Calculations on strontium beryllium nitride (Sr2BeN2) (space group I4/mmm, no. 139) with HSE06 yield a theoretical band gap of 1.83 eV.

With r²SCAN, we obtain for iron aluminum boride (Fe21Al2B6) (space group Fm-3m, no. 225) a theoretical band gap of 0.00 eV.

With DD-r2SCANH with spin-orbit coupling, we obtain for thallium platinum sulfide (TlPt2S3) (space group P-3m1, no. 164) a theoretical band gap of 1.45 eV.

With HSE06, we obtain for lead gallium bromide (PbGa2Br4) (space group Cmmm, no. 65) a theoretical band gap of 1.82 eV.

Calculations on Sb4As2Se3 (space group P-3m1) with HSE06 yield a theoretical band gap of 0.00 eV.

In experiments on GeSb4Te7 (amorphous), the optical gap is 0.5 eV (film, optical transmission). With HSE06, we obtain for hexagonal GeSb4Te7 (space group P-3m1) a theoretical band gap of 0.25 eV.

With r²SCAN, we obtain for yttrium titanium silicide (YTiSi) (space group F-43m, no. 216) a theoretical band gap of 0.00 eV.

With r²SCAN, we obtain for Ta3Fe8Ga (space group P3m1) a theoretical band gap of 0.00 eV.

Calculations on barium chromium oxide (Ba3CrO6) (space group Cmc2_1, no. 36) with r2SCAN+U yield a theoretical band gap of 0.94 eV.

With HSE06, we obtain for Sn3Se3S (space group P2_1/m, no. 11) a theoretical band gap of 0.14 eV.

With r²SCAN, we obtain for zirconium titanium germanide (Zr2Ti3Ge4) (space group Pnma, no. 62) a theoretical band gap of 0.00 eV.

Calculations on Mn24Co5 (space group C2) with r²SCAN yield a theoretical band gap of 0.00 eV.

Calculations on yttrium copper germanide (YCu2Ge2) (space group I4/mmm, no. 139) with r²SCAN yield a theoretical band gap of 0.00 eV.

Calculations on magnesium manganese oxide (Mg11Mn2O13) (space group Immm, no. 71) with r2SCAN+U yield a theoretical band gap of 3.31 eV.

With r²SCAN, we obtain for cobalt nitride (Co2N) (space group Pnnm, no. 58) a theoretical band gap of 0.00 eV.

With HSE06, we obtain for sodium telluride (Na2Te2) (space group P6_3/mmc, no. 194) a theoretical band gap of 1.00 eV.

Calculations on barium magnesium antimonide (BaMg2Sb2) (space group P-3m1, no. 164) with an optimally tuned hybrid with spin-orbit coupling yield a theoretical band gap of 1.37 eV.

Calculations on La3Mn2S6Br (space group P21) with HSE06 yield a theoretical band gap of 2.89 eV.

In experiments on CdTe0.2S0.8 (alloy, wurtzite, P63mc), the optical gap is 2.0 eV (film, direct allowed transition, optical transmission). Calculations on ordered CdTe0.2S0.8 (space group I-4m2, no. 119) with GW (G0W0 from HSE06) yield a theoretical band gap of 1.89 eV.

Calculations on potassium barium iodide (KBaI3) (space group R3c, no. 161) with HSE06 yield a theoretical band gap of 5.14 eV.

With r²SCAN, we obtain for scandium manganese silicide (ScMnSi2) (space group Pbam, no. 55) a theoretical band gap of 0.00 eV.

With PBEsol, we obtain for vanadium chromium carbide (VCr2C2) (space group Cmcm, no. 63) a theoretical band gap of 0.00 eV.

Calculations on Rb2SiP2 (space group Ibam, no. 72) with LAK yield a theoretical band gap of 1.66 eV.

With HSE06, we obtain for calcite-type ScBO3 (space group R-3c) a theoretical band gap of 6.30 eV.

With HSE06, we obtain for lead gallium oxide (PbGa2O4) (space group Ama2, no. 40) a theoretical band gap of 4.78 eV.

Calculations on Cu2ZnSiSe2S2 (space group C2, no. 5) with HSE06 yield a theoretical band gap of 2.06 eV.

Calculations on LiSc2O3 (space group C2/m) with r²SCAN yield a theoretical band gap of 0.00 eV.

Calculations on calcium silver arsenide (CaAgAs) (space group P-62m, no. 189) with HSE06 yield a theoretical band gap of 0.00 eV.

Calculations on ordered Mg0.25Cd0.25Zn0.5S (space group I-42m, no. 121) with HSE06 yield a theoretical band gap of 3.21 eV.

With HSE06, we obtain for InGeTe (space group R-3m, no. 166) a theoretical band gap of 0.00 eV.

With HSE06+D3, we obtain for POBr3 (space group Pnma, no. 62) a theoretical band gap of 4.54 eV.

Calculations on tin vanadium oxide (SnV2O7) (space group Pa-3, no. 205) with HSE06 yield a theoretical band gap of 4.28 eV.